Computed values

HSE06//r2SCAN+rVV10 gives a single Pb adatom on monolayer MoTe2 (remark: the same calculation in r2SCAN+rVV10 missed its lab check on barriers) a surface migration energy by the hopping mechanism, easiest direction of 0.093 eV.

r2SCAN+rVV10 gives a single O adatom on Rh(111) (remark: this method missed its lab check on barriers; the slab's magnetism may be an artefact) a surface migration energy by the hopping mechanism, easiest direction of 0.539 eV.

RPBE predicts that one adsorbed Mo atom on a (111)-oriented Au substrate compressed by 3% along both in-plane directions (remark: not checked against measurements; the adatom is metastable, as it's lower once it enters or rearranges the surface) has a surface migration energy by the hopping mechanism, easiest direction of 0.023 eV.

r2SCAN+rVV10 gives one adsorbed Ir atom on a (111)-oriented Al substrate compressed by 1.5% along both in-plane directions (remark: not checked against measurements) a surface migration energy by the hopping mechanism, easiest direction of 0.200 eV and an activation energy for adatom exchange with a surface atom of 0.583 eV.

rev-vdW-DF2 predicts that an isolated Mn atom on a single MoSe2 layer (remark: the same calculation in r2SCAN+rVV10 missed its lab check on barriers; a closer site of lower spin may have been missed) has a surface migration energy by the hopping mechanism, easiest direction of 0.182 eV.

DFT-PBEsol gives a lone Ag atom adsorbed on Ru(0001) with both in-plane lattice constants expanded by 3% (remark: not checked against measurements) a surface migration energy by the hopping mechanism, easiest direction of 0.085 eV.

RPBE predicts that one adsorbed Ti atom on a (111)-oriented Cu substrate compressed by 1.5% along both in-plane directions (remark: not checked against measurements) has a surface migration energy by the hopping mechanism, easiest direction of 0.004 eV.

r2SCAN+rVV10 gives a single Co adatom on the Mo_0.75Ag_0.25 top layer of Mo(110) (remark: not checked against measurements; functionals disagree on its spin; the added element's arrangement is assumed) a surface migration energy by the hopping mechanism, easiest direction of 0.854 eV and an activation energy for adatom exchange with a surface atom of 1.382 eV.